Within PBEsol, MgSc2Rh in P4/mmm is found to have a formation energy of -0.51 eV per atom.
the cerium iridium boride CeIr$_{3}$B in Pm$\bar{3}$m, No. 221 (-2.4% (001) biaxial strain, out-of-plane dimension fixed) was studied in PBEsol, where its maximum local spin moment equals 0.095 Bohr magnetons, its energy relative to the unstrained structure equals 32.81 meV atom⁻¹ and its mean in-plane normal stress in the tension-positive convention equals -15.36 GPa.
the thallium cadmium chromium bromide TlCdCrBr$_{6}$ in P312, No. 149 was studied in vdW-DF2 (remark: doubtful: it includes the strain energy of another functional's geometry), where its formation energy equals -1.12 eV per atom.
CoPtNi$_{2}$Al$_{4}$ intermetallic in P4mm, No. 99 was studied in SevenNet-0 (machine-learned potential), where its formation energy equals -0.74 eV per atom.
the hafnium nickel germanide HfNi$_{6}$Ge$_{6}$ in P6/mmm, No. 191 was studied in HSE06, where its c$_{33}$ equals 411.8 GPa, its c$_{44}$ equals 63.81 GPa, its VRH Poisson's ratio equals 0.331, its polycrystalline P-wave velocity equals 5.202 km/s, its isotropic aggregate V$_{S}$ equals 2.613 km/s and its Θ$_{D}$ (elastic) equals 369.2 K.
Within r2SCAN+D3(BJ), TcF$_{6}$ (technetium hexafluoride) in R$\bar{3}$, No. 148 (P = 4 GPa) (remark: doubtful) is found to have a V/N of 11.5 Å3/atom.
Within PBEsol, Sr$_{3}$Sc$_{2}$Cr$_{2}$As$_{2}$O$_{5}$ in I4/mmm, No. 139 is found to have a density of states within about 0.4 eV of the Fermi energy of 0.274 states/eV per atom and a maximum local spin moment of 2.474 Bohr magnetons.
Within HSE06, Ag$_{2}$MnTeO$_{6}$ in R3, No. 146 is found to have a calculated energy gap of 2.45 eV.